DFT results

non-crystalline SiO2 with 4.1 surface OH groups per square nanometer, reaction O-H* + RuCp2 → O-Ru(C5H5)* + CpH (RuCp2 = bis(cyclopentadienyl)ruthenium) at a full inhibitor layer of trimethoxy(propyl)silane (bound by Si(nPr)(OMe)3 + H* → SiC5H13O2* + CH4O; 2.8 per nm²), surface cell area 1.45 nm², p = 10 Pa by transition-state theory on ωB97M-V//r²SCAN+rVV10 (remark: not checked against measurements; from a constrained structure, not a true saddle; one patch of a glass that a learned potential made; the final products' energy is unknown; the slab has a lower form; with estimated vibrations) => log10 of the net rate per site in s⁻¹, ignoring competing reactions (150 °C) -60.9, log10 of the net rate per site in s⁻¹, ignoring competing reactions (250 °C) -49.4, log10 of the net rate per site in s⁻¹, ignoring competing reactions (350 °C) -41.6